{"compound": "TaNiGe(001) surface", "space_group": "Pnma", "system": "10.7 Å thick layer", "method": "r2SCAN", "mean distance to the nearest neighbour [Å]": 2.450, "distance between the film's outermost nuclei [Å]": 9.555, "shortest distance between two atoms [Å]": 2.340}
{"compound": "Rh2CoSe6", "system": "(100) slab, slab thickness of about 9 Å, indexed in the ordered cell, Se atoms nearest the surface replaced with S", "method": "PBEsol", "mean distance to the nearest neighbour [Å]": 2.367, "height between the outermost atoms [Å]": 7.266, "distance from a replaced site to the nearest atom of the rest of the film [Å]": 2.336}
{"compound": "Np(100) surface", "space_group": "P4/nmm", "system": "9.1 Å thick layer", "method": "r2SCAN", "mean distance to the nearest neighbour [Å]": 2.448, "distance between the film's outermost nuclei [Å]": 6.830, "shortest distance between two atoms [Å]": 2.409}
{"compound": "ScIr2Ga4(0001) surface", "space_group": "R-3m", "system": "20.7 Å thick layer", "method": "r2SCAN", "mean distance to the nearest neighbour [Å]": 2.566, "distance between the film's outermost nuclei [Å]": 19.27, "shortest distance between two atoms [Å]": 2.497}
{"compound": "MnSnSe4", "space_group": "C2/m", "system": "sheet, 2 layers", "method": "r2SCAN+rVV10", "mean distance to the nearest neighbour [Å]": 2.546, "height between the outermost atoms [Å]": 9.080, "mean spacing of the layers [Å]": 6.033}
{"compound": "wurtzite MnTe(11-20) surface", "space_group": "P63mc", "system": "8.9 Å thick layer", "method": "PBEsol", "remark": "not the ground state", "mean distance to the nearest neighbour [Å]": 2.670, "distance between the film's outermost nuclei [Å]": 7.038, "shortest distance between two atoms [Å]": 2.651}
{"compound": "RuCo2Ni(11-20) surface", "space_group": "R3m", "system": "5.1 Å thick layer", "method": "PBEsol", "mean distance to the nearest neighbour [Å]": 2.363, "distance between the film's outermost nuclei [Å]": 3.673, "shortest distance between two atoms [Å]": 2.320}
{"compound": "Hf5MnSb2(101) surface", "space_group": "I4/mcm", "system": "12.2 Å thick layer", "method": "PBEsol", "mean distance to the nearest neighbour [Å]": 2.688, "distance between the film's outermost nuclei [Å]": 10.97, "shortest distance between two atoms [Å]": 2.455}
{"compound": "Zr3C2", "space_group": "R-3m", "system": "(11-20) surface, 5.0 Å film", "method": "r2SCAN", "mean distance to the nearest neighbour [Å]": 2.171, "distance between the film's outermost nuclei [Å]": 3.143, "shortest distance between two atoms [Å]": 2.089}
{"compound": "HgBi2(0001) surface", "space_group": "P-3m1", "system": "10.7 Å thick layer", "method": "r2SCAN", "mean distance to the nearest neighbour [Å]": 2.988, "distance between the film's outermost nuclei [Å]": 8.068, "shortest distance between two atoms [Å]": 2.926}
{"compound": "CaAg2Ga2(100) surface", "space_group": "P4/nmm", "system": "6.4 Å thick layer", "method": "PBEsol", "mean distance to the nearest neighbour [Å]": 2.675, "distance between the film's outermost nuclei [Å]": 4.426, "shortest distance between two atoms [Å]": 2.478}
{"compound": "Sc2Te3(0001) surface", "space_group": "R-3c", "system": "6.6 Å thick layer", "method": "HSE06", "mean distance to the nearest neighbour [Å]": 2.746, "distance between the film's outermost nuclei [Å]": 3.811, "shortest distance between two atoms [Å]": 2.702}
{"compound": "WMo3Ru4", "space_group": "P-6m2", "system": "(11-20) surface, 4.1 Å film", "method": "r2SCAN", "mean distance to the nearest neighbour [Å]": 2.516, "distance between the film's outermost nuclei [Å]": 2.533, "shortest distance between two atoms [Å]": 2.421}
{"compound": "Pd5Au(010) surface", "space_group": "C2/m", "system": "12.4 Å thick layer", "method": "r2SCAN", "mean distance to the nearest neighbour [Å]": 2.730, "distance between the film's outermost nuclei [Å]": 10.98, "shortest distance between two atoms [Å]": 2.704}
{"compound": "Rh2Sn3", "space_group": "P63/mmc", "system": "(11-20) surface, 4.2 Å film", "method": "r2SCAN", "mean distance to the nearest neighbour [Å]": 2.600, "distance between the film's outermost nuclei [Å]": 2.384, "shortest distance between two atoms [Å]": 2.598}
{"compound": "YPd2Sn2(100) surface", "space_group": "P4/nmm", "system": "8.8 Å thick layer", "method": "r2SCAN", "mean distance to the nearest neighbour [Å]": 2.735, "distance between the film's outermost nuclei [Å]": 7.611, "shortest distance between two atoms [Å]": 2.655}
{"compound": "ordered InP0.5Sb0.5", "system": "(110) slab, approximately 9 Å thick, with As on the outermost P sites", "method": "PBEsol", "mean distance to the nearest neighbour [Å]": 2.624, "height between the outermost atoms [Å]": 7.328, "distance from a replaced site to the nearest atom of the rest of the film [Å]": 2.596}
{"compound": "FrKCl2", "space_group": "R-3m", "system": "(11-20) surface, 7.0 Å film", "method": "HSE06", "mean distance to the nearest neighbour [Å]": 3.219, "distance between the film's outermost nuclei [Å]": 5.054, "shortest distance between two atoms [Å]": 3.115}
{"compound": "Fe8Zn", "space_group": "I4/mmm", "system": "(100) surface, 8.4 Å film", "method": "r2SCAN", "mean distance to the nearest neighbour [Å]": 2.435, "distance between the film's outermost nuclei [Å]": 7.069, "shortest distance between two atoms [Å]": 2.382}
{"compound": "Li2MgIn", "space_group": "Fm-3m", "system": "(110) surface, 14.1 Å film", "method": "r2SCAN", "mean distance to the nearest neighbour [Å]": 2.877, "distance between the film's outermost nuclei [Å]": 12.60, "shortest distance between two atoms [Å]": 2.841}
{"compound": "Ni8InSn2(001) surface", "space_group": "Immm", "system": "16.4 Å thick layer", "method": "r2SCAN", "mean distance to the nearest neighbour [Å]": 2.516, "distance between the film's outermost nuclei [Å]": 14.70, "shortest distance between two atoms [Å]": 2.479}
{"compound": "CaAuZn3(110) surface", "space_group": "Cmcm", "system": "5.1 Å thick layer", "method": "r2SCAN", "mean distance to the nearest neighbour [Å]": 2.604, "distance between the film's outermost nuclei [Å]": 3.094, "shortest distance between two atoms [Å]": 2.532}
{"compound": "V2Ru", "space_group": "P-3m1", "system": "(0001) surface, 13.3 Å film", "method": "r2SCAN", "mean distance to the nearest neighbour [Å]": 2.504, "distance between the film's outermost nuclei [Å]": 12.10, "shortest distance between two atoms [Å]": 2.439}
{"compound": "YS2(001) surface", "space_group": "P21/c", "system": "7.7 Å thick layer", "method": "PBEsol", "mean distance to the nearest neighbour [Å]": 2.442, "distance between the film's outermost nuclei [Å]": 6.662, "shortest distance between two atoms [Å]": 2.134}